Computed values

With DFT (r2SCAN), we obtain for a neutral He interstitial defect (He(i)) in Rh (27-atom supercell) a N(E) within ~0.4 eV of EF of 1.333 states/eV per atom.
Calculations on hexagonal InAc3 in P63/mmc with DFT (r2SCAN) yield a N(E) within ~0.4 eV of EF of 1.067 states/eV per atom.
Calculations on Hf on the Ti site (Hf(Ti)) (next to 2 C and 4 N) in tetragonal Ti5C2N3 in I4/mmm (20% Hf substitution) with PW91 yield a N(E) within ~0.4 eV of EF of 0.318 states/eV per atom.
Calculations on cubic SiP2 with DFT (r2SCAN) yield a N(E) within ~0.4 eV of EF of 0.104 states/eV per atom.
With optB88-vdW, we obtain for a neutral C-site vacancy (V(C)) (next to 5 Ti and 1 W) in rhombohedral WTi7C4 in R3m (24-atom supercell) a N(E) within ~0.4 eV of EF of 0.744 states/eV per atom.
With DFT-PBE, we obtain for Ge on the Sb site (Ge(Sb)) in CuPt-ordered In2AsSb in R3m (sublattice concentration 1/7) a N(E) within ~0.4 eV of EF of 0.153 states/eV per atom.
With DFT (LDA), we obtain for Ru2ZnGe in P4/mmm a N(E) within ~0.4 eV of EF of 0.866 states/eV per atom.
With DFT-PBE, we obtain for orthorhombic WTa in Cmmm a N(E) within ~0.4 eV of EF of 0.704 states/eV per atom.
With DFT-PBE, we obtain for cubic Ni2Si in Fm-3m (remark: doubtful) a N(E) within ~0.4 eV of EF of 0.551 states/eV per atom.
Calculations on Zr5ScVTe2 in Amm2 with DFT (r2SCAN) yield a N(E) within ~0.4 eV of EF of 0.741 states/eV per atom and a Zr6VTe2–Sc6VTe2 mixing energy (P-62m endmembers as reference) of 17.40 meV/atom.
With DFT (r2SCAN), we obtain for rhombohedral TiHf3C2N2 in R3m a N(E) within ~0.4 eV of EF of 0.249 states/eV per atom.
Calculations on Ga on the Sn site (Ga(Sn)) (next to 4 C) in hexagonal Sn3C2Ge in P63mc (16.7% Ga substitution) with DFT (LDA) yield a N(E) within ~0.4 eV of EF of 0.133 states/eV per atom.
Calculations on rhombohedral Au5Sb in R32 with PBE+D3(BJ) (remark: doubtful) yield a N(E) within ~0.4 eV of EF of 0.295 states/eV per atom.
Calculations on monoclinic GeSi3C3Sn in Cm with revTPSS yield a N(E) within ~0.4 eV of EF of 0.096 states/eV per atom.
With DFT-PBE, we obtain for hexagonal WC in P-6m2 (under +0.5% of biaxial strain in the (0001) plane) a N(E) within ~0.4 eV of EF of 0.157 states/eV per atom.
With BLYP, we obtain for vanadium on the Hf site (next to 1 C and 2 N) in orthorhombic Hf4CN in Cmmm (25% V substitution) a N(E) within ~0.4 eV of EF of 0.580 states/eV per atom.